Calculated properties

At the r²SCAN+D4, harmonic level, AsSeS in P2$_{1}$/c, No. 14 shows a softest optical mode frequency at the Γ point (r2SCAN, negative for an unstable mode) of 19 1/cm, a highest Γ-point phonon frequency without LO-TO splitting (r2SCAN) of 374 1/cm, a lowest cell-doubling phonon frequency (r2SCAN, negative if imaginary) of 13 1/cm, a r2SCAN most negative phonon frequency (0 if no imaginary modes) of 0 1/cm, an upper limit of the r2SCAN phonon spectrum of 384 1/cm and a r2SCAN phonon frequency averaged over all modes of 173 1/cm.
According to r²SCAN, harmonic, La$_{3}$BiO$_{6}$ in R-3, No. 148 has a softest optical mode frequency at the Γ point (r2SCAN, negative for an unstable mode) of 19 1/cm, a highest Γ-point phonon frequency without LO-TO splitting (r2SCAN) of 513 1/cm, a lowest cell-doubling phonon frequency (r2SCAN, negative if imaginary) of -35 1/cm, a r2SCAN most negative phonon frequency (0 if no imaginary modes) of -35 1/cm and an upper limit of the r2SCAN phonon spectrum of 545 1/cm.
According to r²SCAN, harmonic, ScNiGe in Pnma, No. 62 has a softest optical mode frequency at the Γ point (r2SCAN, negative for an unstable mode) of 94 1/cm, a highest Γ-point phonon frequency without LO-TO splitting (r2SCAN) of 289 1/cm, a lowest cell-doubling phonon frequency (r2SCAN, negative if imaginary) of 70 1/cm, a r2SCAN most negative phonon frequency (0 if no imaginary modes) of 0 1/cm, an upper limit of the r2SCAN phonon spectrum of 293 1/cm and a r2SCAN phonon frequency averaged over all modes of 185 1/cm.
According to r²SCAN, harmonic, HfNbC$_{2}$ in R-3m, No. 166 has a softest optical mode frequency at the Γ point (r2SCAN, negative for an unstable mode) of 144 1/cm, a highest Γ-point phonon frequency without LO-TO splitting (r2SCAN) of 699 1/cm, a lowest cell-doubling phonon frequency (r2SCAN, negative if imaginary) of 101 1/cm, a r2SCAN most negative phonon frequency (0 if no imaginary modes) of 0 1/cm, an upper limit of the r2SCAN phonon spectrum of 699 1/cm and a r2SCAN phonon frequency averaged over all modes of 372 1/cm.